First-principles data

zincblende InBi, (110) surface, 9.7 Å thick / GGA-PBE / ⟨d_NN⟩ 2.953 Å / geometric slab thickness excluding atomic radii 7.942 Å / minimum interatomic distance 2.945 Å
ThPd in Pnma, (001) surface, 5.8 Å thick / r²SCAN / surface energy γ 1.43 J/m²
GaAl₂As₂P in Cm, (010) surface, 10.0 Å thick / GGA-PBE / conduction band minimum below the vacuum level 4.41 eV
ScGaN2 in P3m1, neutral Ga-on-Sc antisite, 36-atom cell, from the pure elements / r²SCAN / E_form 2.41 eV
SnNbS₄ in P3m1, In_{Nb}, site fraction 1/4 / rev-vdW-DF2 / substitution energy E_sub 2.06 eV
beta-cristobalite SiO2 in I-42d, (110) surface, 5.3 Å film / GGA-PBEsol / surface energy γ 1.21 J/m² [observed: SiO2 (phase not stated): mean surface energy 0.287 J/m² (surface free energy in vacuo)]
Ta2VC3 in I4/mmm, neutral V vacancy, 30-atom cell / r²SCAN / density of electronic states g(E) within roughly 0.4 eV on either side of the Fermi level 0.270 states/eV per atom
AlBN₂ in Pmc2₁ / HSE06 / computed band gap 5.51 eV
HfZrPtS₆, S_{Pt}[0] in a sheet, supercell size: 36 atoms, reference: pure elements / GGA-PBE / E_form 2.13 eV
VSnSe₄ in P2/m, 2D sheet, 2-layer-thick film / optB88-vdW / computed band gap 0.00 eV
Mo₄SeS₃Te₄, 2D sheet / GGA-PBE / ΔE_f -0.50 eV per atom
Zr₂TiN₃ in P3̄m1, (101̄0) surface, 8.2 Å thick / GGA-PBE / workfunction 3.67 eV